formula; space group; functional; result
CaHf2O6Sr; Pmc2_1; PBEsol; bulk modulus B_0 163 GPa
AuIn; P6_3/mmc; r²SCAN; mean atomic volume 22.4 Å3/atom